Calculated properties

formula; space group; functional; volume [Å³ per atom]
K2NaV3O9; Pm; PBE+U; 15